Simulation summary

At the HSE06 hybrid DFT level, the (10-10) surface of trigonal MgCd2Se3 in P-3m1 (slab thickness = 6.8 Å) shows a calculated smallest direct gap of 1.614 eV.

At the HSE03 level, the (001) surface of orthorhombic Ba3SnCl2 in Immm (slab thickness = 13.7 Å) shows a calculated band gap of 0.40 eV.

At the PET-OMat-S (machine-learned potential) level, orthorhombic Hf6Re2WPt3 in Cmmm shows a transverse speed of sound in a polycrystal of 2.105 km/s and an elastic Debye temperature of 267.6 K.

According to DFT (PBEsol), cristobalite-like germanium(IV) selenide in I-42d has a calculated widest gap near the Fermi level of 1.318 eV and a calculated gap between filled and empty levels of 1.318 eV. When GeSe2 (amorphous) is measured, the optical gap is 2.1 eV (298 K).

At the DFT (PBEsol) level, tetragonal Pt4NiPd5Cu2 in I4/mmm shows a calculated band gap of 0.00 eV.

According to DFT (PBEsol), Ba4SO3 in Cmce has an electron effective mass of 0.49 m_e.

At the r2SCAN meta-GGA level, Hf5VRu4 in P4/mmm (remark: not the ground state; doubtful) shows a density of states within about 0.2 eV of the Fermi level of 0.570 states/eV per atom.

At the mBEEF level, a 2D sheet of Zr3S2Se4 shows an ionization potential of 6.39 eV.